Within one-shot HSE06 on r2SCAN+rVV10 orbitals and geometries, a substrate-free ZrO2 film with a thickness of 6 cation layers, cut parallel to the (100) plane of the polar Pca21 crystal (26 Å² surface cell with 1 × (3 O removed, 2 N substituted in) on each side, polar along [001]) (remark: not checked against measurements; the bare film is only metastable) is found to have an energy change from the bare film (per 3 O replaced by 2 N, taking up NH3 and giving off H2O, negative if favorable) of 4.878 eV and a change in ionisation energy from the bare film (from the bulk band edge, mean of both faces) of 0.22 eV.
BCl3 adsorbed on hydroxylated MgO(111) having 13.1 bridging OH/nm² (non-dissociative adsorption, θ = 1.09 nm⁻²) was studied in HSE06-D3//r2SCAN+rVV10 (remark: not checked against measurements; a bond of the surface opens), where its adsorption energy (negative if bound) equals -2.16 eV.
The complex formed by Cu substituting for Zn and Ga substituting for Zn (Cu_Zn–Ga_Zn) in wurtzite zinc monoxide (charge +1, spin 1/2, about C1 symmetry, nucleus: O with 1 Cu at 1.91 Å and 3 Zn at 1.98 to 1.99 Å, 1.91 Å from the atom with the most spin) was studied in r2SCAN on HSE06 geometries (remark: in a test radical the isotropic part was over 25% off the all-electron value), where its isotropic ¹⁷O hyperfine coupling a equals -45.2 MHz and its axial ¹⁷O hyperfine coupling b (A∥ = a + 2b) equals -21.1 MHz.
Sb migration by the vacancy mechanism in TiN [Fm-3m] (on Ti's site, paired with a vacancy of Ti, rich limits set by the pure elements or spontaneous vacancies, ignoring other compounds) was studied in RPBE on r2SCAN geometries (remark: the same calculation in r2SCAN missed its lab check; diffusion in real samples may be far faster), where its activation energy of diffusion with equilibrium vacancies (Ti-rich) equals 4.81 eV and its activation energy of diffusion with equilibrium vacancies (N-rich) equals 3.04 eV.
Al(hfac) adsorbed on Rh(100) (hfac: hexafluoroacetylacetonate) was studied in optB88-vdW//rev-vdW-DF2 (remark: the same calculation in rev-vdW-DF2 missed its lab check), where its formation energy (against Al(s), H2O(g), CH4(g), HF(g) and H2(g)) equals 5.33 eV.
the Mo vacancy at the Si-terminated C11b MoSi2(112) surface (most stable rearrangement of the surface atoms found with 1×1 periodicity) was studied in r2SCAN + transition-state theory with r2SCAN vibrations (remark: this method missed its lab check on pure metals' adatoms; its lowest form is Si vacancy plus Mo vacancy plus Si adatom; a lower path may exist; a lower form of the defect may exist; may depend on the cell's size; uses lower magnetic states in which it wasn't relaxed; this form of the face wouldn't be stable in equilibrium), where its log10 of the defect's own diffusion coefficient in cm²/s at 300 °C (across [11-1]) equals -37.9.
Within r²SCAN, an O atom (bonded to 2 Ga and 2 Zn; 3.79 Å from the defect) at an O vacancy with one H 3.8 Å away (charge -1; as H on metal; the missing O was bonded to 3 Ga; the metals nearest to the vacant site are Ga at 1.4 Å, In at 2.1 Å, Zn at 2.4 Å, Ga at 3.3 Å and Ga at 3.4 Å) in amorphous In-Ga-Zn-O (In:Ga:Zn = 1:3:2) (remark: such values missed their lab check; a learned potential made the glass; metals trap two of the electrons, and in HSE06 such forms are almost never as stable as charge +1) is found to have a quadrupole coupling C_Q of ¹⁷O of -2.36 MHz and a field-gradient asymmetry η of 0.58.
HCOOH* → HCOO* + H* on Ir(211) at a MeCp precoverage of 1.6 nm⁻² (lateral cell area: 1.82 nm²) was studied in optB88-vdW//rev-vdW-DF2 (remark: the same calculation in rev-vdW-DF2 missed its lab check on clean surfaces' barriers; any barrier to entering the layer is left out), where its energy of the transition state relative to the gas-phase reactant equals -0.94 eV.